Calculated properties

harmonic transition-state theory on r2SCAN+rVV10//rev-vdW-DF2 gives the reaction CH2C(C)CC(CH)CH* → CH2C(C)CCCH* + CH* on Ru(10-15) (remark: the same calculation in rev-vdW-DF2 missed its lab check on barriers) a lg(k<sub>fwd</sub>/s⁻¹) at 200 °C of 6.5, a lg(k<sub>fwd</sub>/s⁻¹) at 300 °C of 7.7, a lg(k<sub>fwd</sub>/s⁻¹) at 400 °C of 8.6 and a log10 of the reverse rate constant in s⁻¹ at 300 °C, per site at unit coverages of -3.1.
harmonic transition-state theory on RPBE//rev-vdW-DF2 gives the reaction MoO(PhMe)* → MoO* + PhMe* on Mo(110) (remark: the saddle has no imaginary mode on a rigid slab) a lg(k<sub>fwd</sub>/s⁻¹) at 200 °C of 4.0, a lg(k<sub>fwd</sub>/s⁻¹) at 300 °C of 5.6, a lg(k<sub>fwd</sub>/s⁻¹) at 400 °C of 6.7 and a log10 of the reverse rate constant in s⁻¹ at 300 °C, per site at unit coverages of 6.7.